Computed values

GGA-PBE gives SnHfO4 (Cmmm) (remark: doubtful: it includes the strain energy of another functional's geometry) an energy relative to the P-4m2 structure of -76.24 meV/atom. GGA-PBE gives Rb2CdHfTe4 (P-6m2) (remark: doubtful) a density of states within about 0.2 eV of the Fermi level of 0.665 states/eV per atom.